- cubic zinc-blende AlN with 4.17% of the cations substituted by Ca and 4.17% by Si, zero external stress, random alloy modelled by one Al₄₄Ca₂Si₂N₄₈ SQS: r2SCAN+rVV10 (remark: not checked against measurements) energy difference from the wurtzite phase, E − E_wurtzite 63.5 meV per formula unit
- layered hexagonal (held flat) AlN with Ca on 8.33% of the cation sites and Hf on 8.33% of the cation sites, stress-free, one quasi-random Al40Ca4Hf4N48 cell: DFT-LDA (remark: not checked against measurements) energy difference from the wurtzite phase, E − E_wurtzite 145.7 meV per formula unit
- AlN in the flat-layer P6_3/mmc-type hexagonal structure (planarity imposed), 8.33% of cation sites occupied by Ga, zero external stress, random alloy modelled by one Al₄₄Ga₄N₄₈ SQS: r2SCAN+rVV10 (remark: not checked against measurements) energy difference from the wurtzite phase, E − E_wurtzite 254.2 meV per formula unit
- GaN, layered hexagonal, buckling suppressed by constraint, Hf dopant on 6.25% and compensating V_cation on 2.08% of cation sites, zero external stress, random alloy modelled by one Ga₄₄Hf₃N₄₈ SQS: HSE06 on r2SCAN+rVV10 geometries (remark: not checked against measurements) energy difference from the wurtzite phase, E − E_wurtzite 382.2 meV per formula unit
- Ga₀.₇₅Sc₀.₂₅N in the flat-layer P6_3/mmc-type hexagonal structure (planarity imposed), 8.33% of cation sites occupied by Y, zero external stress, random alloy modelled by one Ga₃₂Sc₁₂Y₄N₄₈ SQS: DFT-LDA (remark: not checked against measurements) energy difference from the wurtzite phase, E − E_wurtzite 200.9 meV per formula unit
- rs-ZnO with 50 cation% Mg, zero external stress, random alloy modelled by one Zn₂₄Mg₂₄O₄₈ SQS: GGA-PBEsol (remark: the same calculation in r2SCAN+rVV10 missed its lab check) energy difference from the wurtzite phase, E − E_wurtzite -3.1 meV per formula unit
- Al₀.₆₇Sc₀.₃₃N, layered hexagonal, buckling suppressed by constraint, cation-site dopants Mg (2.08%) and Hf (2.08%), zero external stress, random alloy modelled by one Al₃₀Sc₁₆HfMgN₄₈ SQS: GGA-PBEsol (remark: not checked against measurements) energy difference from the wurtzite phase, E − E_wurtzite 29.3 meV per formula unit
- rock salt Al0.67Sc0.33N with Gd on 8.33% of the cation sites, stress-free, one quasi-random Al28Sc16Gd4N48 cell: HSE06 on r2SCAN+rVV10 geometries (remark: the same calculation in r2SCAN+rVV10 missed its lab check) energy difference from the wurtzite phase, E − E_wurtzite 173.6 meV per formula unit
- B3 (zinc blende) GaN substitutionally doped with 4.17 cation% Zn and 4.17 anion% O, zero external stress, random alloy modelled by one Ga₄₆Zn₂N₄₆O₂ SQS: DFT-LDA (remark: not checked against measurements) energy difference from the wurtzite phase, E − E_wurtzite 10.3 meV per formula unit
- rs-Al₀.₇₅Sc₀.₂₅N with 2.08 cation% In, zero external stress, random alloy modelled by one Al₃₅Sc₁₂InN₄₈ SQS: r2SCAN+rVV10 (remark: this method missed its lab check) energy difference from the wurtzite phase, E − E_wurtzite 174.8 meV per formula unit
- rock salt GaN with Sc on 41.7% of the cation sites, stress-free, one quasi-random Ga28Sc20N48 cell: r2SCAN+rVV10 (remark: this method missed its lab check) energy difference from the wurtzite phase, E − E_wurtzite 258.8 meV per formula unit
- layered hexagonal (held flat) AlN with In on 25% of the cation sites, stress-free, one quasi-random Al36In12N48 cell: HSE06 on r2SCAN+rVV10 geometries (remark: not checked against measurements) energy difference from the wurtzite phase, E − E_wurtzite 333.4 meV per formula unit